Simulation summary

At the PBEsol level, the coincidence interface of tetragonal WSi2(110) with Ta-terminated WC-type TaN(0001) (near-coincidence 4:9 cell, rotated through 0.2°, TaN layer under 3.1% and 2.3% in-plane strain) (remark: not checked against measurements; an idealized interface) shows a W_sep, cleavage plane in WSi2 behind its interfacial layer of 4.38 J m-2.